{"compound": "clean TiN(100) surface after uptake of 16.8 O atoms/nm²", "system": "removal of one surface atom as TiO2(g), 0.71 nm² surface cell", "method": "rev-vdW-DF2//r²SCAN+rVV10", "remark": "not checked against measurements; a rebuilt layer, which a real surface needn't reach; an upper bound; the slab may be too thin", "energy cost of removal at the easiest site found, with any ligands abstracted from the surface [eV]": 5.92}
{"compound": "Mo_4 cluster on the clean TiC(100) surface", "system": "no reaction with the surface", "method": "PBEsol", "remark": "the same calculation in r2SCAN+rVV10 missed its lab check", "energy of the heaped or upright form less the flat-lying form [eV]": 3.02}